DFT results

wurtzite AlN, point defect Pt_{Al}, spin state with total moment 3 μB for defect charge 0 and 2 μB for defect charge -1 by HISS (remark: such values missed their lab check) -> FWHM at 0 K of the luminescence from electron capture by a centre of charge 0 0.48 eV, PL band width W(0 K) for hole capture by the -1 state 0.47 eV
monoclinic HfO2 (P21/c, no. 14), (C_{O} + V_{O}) complex, at O sites with 4 Hf neighbors (average 2.20 Å) and 3 Hf neighbors (average 2.08 Å), spin moment 1 μB in the +1 charge state and 0 μB in the 0 charge state by HSE06 hybrid DFT (remark: one charge is never the lowest (negative U); the host also self-traps holes; such values missed their lab check) -> PL band width W(0 K) for hole capture by the 0 state 0.48 eV
4H-CSi, (P_{C} + C_{i}) complex, hexagonal C site, spin moment 0 μB in charge state +1 and 1 μB in charge state 0 by DD-r2SCAN (remark: may be a broken-symmetry spin state; it has rearranged away from the named sites; such values missed their lab check) -> PL band width W(0 K) for hole capture by the 0 state 0.35 eV
diamond cubic Si, (Au_{Si} + C_{i}) complex, spin state with total moment 1 μB for defect charge 0 and 0 μB for defect charge -1 by HSE06 hybrid DFT (remark: the spin is unsure; the same atoms are lower as another defect; may be a broken-symmetry spin state; such values missed their lab check) -> FWHM at 0 K of the luminescence from electron capture by a centre of charge 0 0.11 eV, PL band width W(0 K) for hole capture by the -1 state 0.10 eV
alpha-Al2O3 (R-3c), vacancy of O next to a vacancy of O, net spin 1 μB at charge +3 and 0 μB at charge +2 by HSE06 hybrid DFT (remark: one charge is never the lowest (negative U); a lower electronic state was found; the pair isn't bound at some charges; such values missed their lab check) -> FWHM at 0 K of the luminescence from electron capture by a centre of charge +3 0.70 eV, PL band width W(0 K) for hole capture by the +2 state 0.71 eV